Simulation summary

Task: estimate the GGA-PBEsol result for Ba2Sr3Rh2Pd2Ge4H5F [Imm2].
Answer: modulus of rigidity 33 GPa and modulus of elasticity in tension 82 GPa